DFT results

[r2SCAN] CaZnIn₃ in I4mm: formation energy = -0.3 eV/atom
[r2SCAN] CaHf(PO₄)₂ in P3̄m1: formation energy = -3.0 eV/atom